formula	system	method	remark	result
Re on Zr's site in free-standing monolayer 1T-ZrSe2	-	hybrid DFT (HSE06)	a charge is only barely stable; such values missed their lab check	transition level ε(0/-) measured from the VBM 1.11 eV; transition level ε(0/-) measured down from the CBM 0.10 eV; CTL (0/-1) w.r.t. vacuum -5.07 eV; transition level ε(-/2-) measured from the VBM 1.41 eV; transition level ε(-/2-) measured down from the CBM -0.20 eV; CTL (-1/-2) w.r.t. vacuum -4.77 eV
aqueous Si(OH)F$_2$-H + H2O reaction (Si-H cleavage)	3 further explicit waters, in pure water, associative path	ωB97M-V/SMD//B3LYP-D4	this method missed its lab check	electronic energy of the reactant complex relative to the isolated reactants -29.9 kJ mol⁻¹; TS1 electronic energy relative to the free reactants (Si-O bond forms) -25.9 kJ mol⁻¹; electronic energy of INT (adduct) relative to infinitely separated reactants -34.8 kJ mol⁻¹; electronic energy of the second transition state relative to the separated reactants (Si-H breaks and 3 H transfers) 40.9 kJ/mol; electronic energy ΔE of the product complex referenced to the free reactants -97.5 kJ mol⁻¹
clean GaP(001)-2×4 with mixed dimers	reaction GaCl(g) → GaCl* (adsorption of a growth species), 2.36 nm² cell	r2SCAN+rVV10	a bond of the slab itself opens; its k-points omit Γ, so the gap may be too wide	calculated gap of the thin slab with its surface states (before adsorption) 1.48 eV; calculated gap of the thin slab with its surface states (with the molecule adsorbed) 1.47 eV
Ag_4/θ-TaN(0001) with 1 ML NH occupying the next N sites	unreacted with the surface	RPBE	the same calculation in r2SCAN+rVV10 missed its lab check; a larger cell may hold a lower, longer shape; an idealized termination	energy of the heaped or upright form less the flat-lying form -0.06 eV